compound	symmetry	case	theory	remark	defect formation enthalpy ΔHf [eV]
Sc2Ni3Sn2	R3m	neutral Sc vacancy (13-fold site), 28-atom cell, from the pure elements	DFT (LDA)	doubtful: it includes the strain energy of another functional's geometry	3.9
Cu-Zn-Sn compound Cu4Zn8Sn	C2/m	neutral Zn vacancy (14-fold site), 26-atom cell, from the pure elements	r2SCAN+D3(BJ)	-	0.5